First-principles data

Crystal & System & Functional & Remark & Result \\
\hline
H interstitial in amorphous In-Sn-Zn-O (In:Sn:Zn = 4:1:1) & 150-atom sample no. 1, Fermi level at the conduction band minimum, against ½H2 & DD-PBE0 & a learned potential made the glass; not checked against measurements; includes a lasting rearrangement of the glass & minimum E_form over sites (q = -1, hydroxyl next to 2 trapped electrons) -0.04 eV \\
interstitial H in amorphous In-Ge oxide (In:Ge = 5:1) & 155-atom sample no. 5, Fermi level at the conduction band minimum, against ½H2 & DFT-HSE06 & a learned potential made the glass; not checked against measurements; includes a lasting rearrangement of the glass & minimum E_form over sites (q = -1, hydroxyl next to 2 trapped electrons) 0.02 eV \\
H interstitial in amorphous SnO₂ & 156-atom sample no. 2, Fermi level at the conduction band minimum, against ½H2 & HISS & a learned potential made the glass; not checked against measurements & formation energy of the most favorable site in the +1 charge state -1.74 eV; ΔE_f(q = -1) at the lowest-energy site, with q = -1 limited to the hydride 0.20 eV \\
amorphous indium titanium oxide (In:Ti = 5:1 in atomic ratio) with interstitial hydrogen & 155-atom sample no. 1, Fermi level at the conduction band minimum, against ½H2 & HSE06 (relaxed in HSE06) & a learned potential made the glass; not checked against measurements; includes a lasting rearrangement of the glass & minimum E_form over sites (q = -1, hydroxyl next to 2 trapped electrons) -0.50 eV \\
amorphous indium tungsten oxide (In:W = 14:1 in atomic ratio) with interstitial hydrogen & 156-atom sample no. 2, Fermi level at the conduction band minimum, against ½H2 & DD-PBE0 & a learned potential made the glass; not checked against measurements & formation energy of the most favorable site in the +1 charge state -0.85 eV; ΔE_f(q = -1) at the lowest-energy site, with q = -1 limited to the hydride 0.35 eV \\
H interstitial in amorphous In-Sn-Zn-O (In:Sn:Zn = 1:1:1) & 150-atom sample no. 3, Fermi level at the conduction band minimum, against ½H2 & DD-PBE0 & a learned potential made the glass; not checked against measurements; includes a lasting rearrangement of the glass & minimum E_form over sites (q = -1, hydroxyl next to 2 trapped electrons) -0.79 eV \\
amorphous tin zinc oxide (Sn:Zn = 1:1 in atomic ratio) with interstitial hydrogen & 155-atom sample no. 5, Fermi level at the conduction band minimum, against ½H2 & HSE06 (relaxed in HSE06) & a learned potential made the glass; not checked against measurements & formation energy of the most favorable site in the +1 charge state -1.09 eV; ΔE_f(q = -1) at the lowest-energy site, with q = -1 limited to the hydride 0.74 eV \\